4H-SiC (P63mc), Mg on Si's site next to P on C's site, in its lowest form at each charge
functional: HSE06 hybrid DFT
remark: not checked against measurements
transition level above the valence band top at a hydrostatic volume change of -1.5% (0/-1): 0.926 eV
transition level above the valence band top at a hydrostatic volume change of +1.5% (0/-1): 0.905 eV
transition level above the valence band top at -2% biaxial strain in the (001) plane (0/-1): 0.877 eV
transition level above the valence band top at +2% biaxial strain in the (001) plane (0/-1): 0.810 eV
transition level above the valence band top at -1% strain under uniaxial stress along [100] in the most favourable orientation (0/-1): 0.872 eV
transition level above the valence band top at +1% strain under uniaxial stress along [100] in the most favourable orientation (0/-1): 0.900 eV